Simulation summary

non-crystalline In-Zn oxide of metal composition In:Zn = 1:3, Zn atom (bonded to 3 O; to 4 O without the defect; 2.33 Å from the defect) at an O vacancy holding one H (charge +1; as H on metal; the missing O was bonded to 1 In and 3 Zn; nearest metals Zn at 1.9 Å, In at 2.1 Å, Zn at 2.3 Å, Zn at 2.8 Å and Zn at 3.2 Å) by LAK on r²SCAN geometries (remark: such values missed their lab check; a learned potential made the glass) → quadrupole coupling C_Q of ⁶⁷Zn 52.7 MHz
monoclinic HfO2(-111) hydroxylated to 2.3 bridged and 2.3 terminal OH groups/nm², surface Hf atom (bonded to 6 O, and to Br of the adsorbate; 1.8 Å below the adsorbate-free surface's top heavy atom) beside the adsorbed product of the step O-H* + O-HfBr3* → (O)2HfBr2* + HBr (earlier: HfBr4 binds at O-H and loses Br as HBr), coverage = 0.76/nm2 by PBEsol ΔSCF on r²SCAN+rVV10 geometries (remark: its lab check passed, but had no case like this; the product may have lower forms; less sure for a transition metal in a compound) → core-level Hf 4f7/2 binding-energy shift (relative to the substrate's own line) 0.06 eV
amorphous In-Ga-Zn-O (In:Ga:Zn = 2:1:1), Zn atom (bonded to 4 O; to 5 O without the defect; 3.20 Å from the defect) at interstitial H (charge -1; as H on metal; nearest metals Zn at 1.6 Å, Zn at 1.7 Å, In at 2.6 Å, Ga at 2.9 Å and Zn at 3.2 Å) by r2SCAN (remark: such values missed their lab check; a learned potential made the glass; usually not the lowest form at this charge; includes a lasting rearrangement of the glass) → quadrupole coupling C_Q of ⁶⁷Zn 27.8 MHz, field-gradient asymmetry η 0.79
hydroxylated (101) surface of α-cristobalite SiO2, 4.9 OH nm⁻², all single silanols, reaction O-SiMe2(NMe2)* + MeOH → O-SiMe2(OMe)* + HNMe2 (co-reactant's ligand exchange; following O-H* + SiMe2(NMe2)2 → O-SiMe2(NMe2)* + HNMe2; the grafted Si is bonded to one O of the surface), 1.63 nm² surface cell by RPBE//r²SCAN+rVV10 (remark: r2SCAN+rVV10 missed its lab check on barriers; a higher saddle may lie on the way; the by-product is still bonded) → reverse barrier (from the adsorbed products) 0.21 eV
α2-ZnAu3, r²SCAN geometry, cell setting with c < b < a by PBEsol → ballistic conductance per area (across the (001) plane) 0.379 ×10¹⁵ S/m², ballistic conductance per area (across the (100) plane) 0.317 ×10¹⁵ S/m², ballistic conductance per area (across the (010) plane) 0.393 ×10¹⁵ S/m², ballistic conductance per area (across the (110) plane) 0.392 ×10¹⁵ S/m², ballistic conductance per area (across the (101) plane) 0.378 ×10¹⁵ S/m², ballistic conductance per area (across the (011) plane) 0.399 ×10¹⁵ S/m²
clean anatase TiO2(101) surface, ordered monolayer of the sulfonic acid C18H38O3S (R-SO3H → RSO3* + H*, R = octadecyl, H* on a surface anion), 5.17 molecules per square nanometre, with 2 in the computational cell by optB88-vdW on rev-vdW-DF2 geometries (remark: not checked against measurements) → reaction energy per molecule (from the uncoated surface and the gas, negative if favourable) -3.69 eV
the reaction Rh(C2H4)2(Cp)* → Rh(C2H4)(Cp)* + C2H4* on Rh(111) by harmonic transition-state theory on RPBE//rev-vdW-DF2 (remark: a lower path, on which other bonds change too, may exist) → log10 of the backward rate constant in s⁻¹ (300 °C, per site at unit coverages) -6.4, log10 of the reaction probability per collision from the gas (300 °C) -19.4
AlRu [Pm-3m, No. 221], Sn diffusing by the vacancy mechanism, Al-site substitutional–vacancy pair, vacancy also on the Al site by r2SCAN (remark: a structure wasn't relaxed in its final electronic state) → Bader charge of Sn (at the transition state) 0.75 e, magnetic moment of Sn (at the transition state) 0.0 μB, relaxation volume (at the transition state) 8.4 Å³, shortest Sn-Ru distance (at the transition state) 2.45 Å
near-interface oxygen vacancy in a-Al2O3/a-In3GaZn2O8, a-In3GaZn2O8 side, 3.9 Å from interface 1, local coordination 1 Ga + 2 In + 1 Zn by r2SCAN (remark: one site in one model; one charge is only metastable; the glass itself may hold the carrier; the defect moves or rebonds away from this site; not converged with the cell's size; a lower structure may be missing; the same calculation in HSE06 missed its lab check) → transition level above valence band of amorphous In3GaZn2O8 (+2/0) 2.05 eV
lanthanum-substituted HfO2 in the ferroelectric o-phase (Pca21) with a cation doping level of 6.25%, a compensating vacancy concentration of 1.56% of O sites and sequential dopant filling of adjacent (001) cation layers, Hf30La2O63 cell at zero stress, coherent polarization reversal via the tetragonal structure by r²SCAN+rVV10 (remark: the tetragonal structure is distorted) → volume per cation site (at the transition state) 34.11 Å³, calculated band gap (at the transition state) 4.3 eV
AlF3 on Al-terminated Al3Ta(110) by r²SCAN+rVV10//rev-vdW-DF2 (remark: the same calculation in rev-vdW-DF2 missed its lab check) → adsorption energy (negative if bound) -2.69 eV, formation energy (against Al(s), HF(g) and H2(g)) -6.48 eV
zinc-blende GaAs [F-43m, No. 216], Bi at the Ga position, neutral point defects, number density 1·10²⁰ cm⁻³ by PBEsol (partly with r²SCAN force constants) + T-matrix and Boltzmann transport (remark: the same calculation in r2SCAN missed its lab check; from a small supercell, whose images affect the defect strongly) → lattice thermal conductivity at 300 K (with only the defect's mass change) 21.4 W/(m K), lattice thermal conductivity at 300 K (with only the defect's force-constant change) 18.9 W/(m K)